First-principles data

## rutile tin dioxide
GGA-PBE results
calculated smallest direct gap: 0.979 eV
expt.: band gap 3.5 eV (rutile)